Calculated properties

- Cu<sub>6</sub>NiCo (No. 160), (11-20) slab, 3.7 Å slab: DFT-PBEsol surface energy 2.13 J/m2
- ordered SrS<sub>0.8</sub>Se<sub>0.2</sub> (No. 12), (100) slab, 12.3 Å slab: DFT-HSE06 surface energy 1.15 J/m2
- Al<sub>4</sub>CoRh<sub>2</sub>Ir (No. 166), (10-10) slab, 4.8 Å slab: DFT-HSE06 (remark: doubtful: it includes the strain energy of another functional's geometry) surface energy 2.20 J/m2
- AlMoHf<sub>6</sub> (No. 139), (100) slab, 4.5 Å slab: DFT-PBEsol surface energy 1.81 J/m2
- MgCN<sub>2</sub> (magnesium carbodiimide) (No. 194), (11-20) slab, 6.5 Å slab: r2SCAN+rVV10 surface energy 0.94 J/m2
- Pb<sub>2</sub>AlTi<sub>5</sub> (No. 140), (101) slab, 11.6 Å slab: WC (remark: doubtful: it includes the strain energy of another functional's geometry) surface energy 1.74 J/m2
- ordered Cd<sub>0.75</sub>Zn<sub>0.25</sub>S<sub>0.75</sub>Se<sub>0.25</sub> (No. 8), (010) slab, 4.1 Å slab: r2SCAN+D3(BJ) (remark: doubtful: it includes the strain energy of another functional's geometry) surface energy 0.44 J/m2
- Ru<sub>5</sub>Ta<sub>2</sub>As (No. 55), (100) slab, 10.8 Å slab: DFT-r2SCAN surface energy 2.71 J/m2
- Pt3Zn2 (R-3m), (10-11) surface, 9.7 Å film: DFT-PBEsol surface energy 1.88 J/m2
- V2IrC (R3m), (11-20) surface, 5.6 Å film: HSEsol (remark: doubtful: it includes the strain energy of another functional's geometry) surface energy 3.68 J/m2
- InAu<sub>4</sub> (No. 87), (100) slab, 13.2 Å slab: r2SCAN+D3(BJ) (remark: doubtful: the cells may differ in a second way, such as a distortion that only some of them made, so their differences needn't come from the stated change) surface energy 1.20 J/m2
- InGaAl2O6 (C2/c), (001) surface, 10.4 Å film: rev-vdW-DF2 (remark: doubtful: it includes the strain energy of another functional's geometry) surface energy 1.12 J/m2
- Ga<sub>2</sub>MoTi<sub>3</sub> (No. 123), (110) slab, 6.8 Å slab: SevenNet-0 (machine-learned potential) surface energy 1.65 J/m2
- BiMg<sub>5</sub> (No. 189), (10-10) slab, 14.4 Å slab: PET-OMat-S (machine-learned potential) surface energy 0.60 J/m2
- LiO (dilithium peroxide) (No. 62), (010) slab, 9.8 Å slab: DFT-HSE06 surface energy 0.62 J/m2
- AlPdSrBa (No. 160), (11-20) slab, 6.6 Å slab: DFT-PBEsol surface energy 0.64 J/m2
- Sn<sub>2</sub>Ag<sub>5</sub>Pd (No. 156), (11-20) slab, 4.6 Å slab: DFT (LDA) (remark: doubtful: it includes the strain energy of another functional's geometry) surface energy 1.07 J/m2
- HfTa3C2As2 (P3m1), (11-20) surface, 6.6 Å film: DFT-HSE06 (remark: doubtful: it includes the strain energy of another functional's geometry) surface energy 2.53 J/m2
- AuPd<sub>3</sub>Cr (No. 15), (110) slab, 8.6 Å slab: DFT-PBEsol (remark: not the ground state) surface energy 1.74 J/m2
- Bi3Te2Se2 (C2/m), (110) surface, 8.3 Å film: rVV10 (remark: doubtful: it includes the strain energy of another functional's geometry) surface energy 0.42 J/m2
- MoVNb<sub>2</sub> (No. 225), (110) slab, 6.7 Å slab: BLYP (remark: doubtful: it includes the strain energy of another functional's geometry) surface energy 1.91 J/m2
- V<sub>5</sub>Ti (No. 12), (110) slab, 14.5 Å slab: DFT-HSE06 (remark: doubtful: it includes the strain energy of another functional's geometry) surface energy 2.40 J/m2
- WRu3 (I4/mmm), (100) surface, 9.5 Å film: DFT-r2SCAN surface energy 3.32 J/m2
- NiCoFe<sub>3</sub> (No. 160), (11-20) slab, 3.7 Å slab: EAM (force field) (remark: not the ground state) surface energy 1.90 J/m2
- Au<sub>2</sub>NiSc<sub>3</sub> (No. 164), (10-10) slab, 4.0 Å slab: SevenNet-0 (machine-learned potential) surface energy 1.02 J/m2
- ordered YSc<sub>1.5</sub>Ga<sub>0.5</sub>N<sub>3</sub> (No. 12), (100) slab, 6.9 Å slab: DFT-PBEsol surface energy 0.94 J/m2
- ordered InP<sub>0.5</sub>As<sub>0.5</sub> (No. 187), (11-20) slab, 7.7 Å slab: PBEsol+D3(BJ) (remark: doubtful: it includes the strain energy of another functional's geometry) surface energy 0.89 J/m2
- AlCoIrHf (No. 216), (110) slab, 6.5 Å slab: HISS (remark: doubtful: it includes the strain energy of another functional's geometry) surface energy 2.43 J/m2
- PtAgO2 (C2/m), (010) surface, 7.7 Å film: DFT-r2SCAN surface energy 1.85 J/m2
- Sr<sub>3</sub>Si<sub>2</sub>As<sub>4</sub> (No. 15), (001) slab, 6.2 Å slab: PET-OMat-S+D3(BJ) (machine-learned potential) surface energy 0.57 J/m2
- Mn2Fe3 (C2/m), (100) surface, 11.5 Å film: PET-OMat-S (machine-learned potential) surface energy 2.67 J/m2
- Ba4SrAu (P21/m), (010) surface, 12.5 Å film: DFT-r2SCAN surface energy 0.35 J/m2